Calculated properties

rev-vdW-DF2 predicts that trigonal TeSe2 [#164] has an enthalpy of formation of -0.02 eV/atom.
optB88-vdW gives BeIn2Te4 [I-4] a net magnetic moment μ of 0.00 μB/atom.